Si substituting for Ru at the Σ3 (111)[11̄0] symmetric tilt grain boundary in CsCl-type RuAl, 1.62 solute atoms per nm²; DFT-r2SCAN (remark: not checked against measurements); segregation energy from the same sort of site in bulk RuAl (negative if bound) (most stable site): -1.38 eV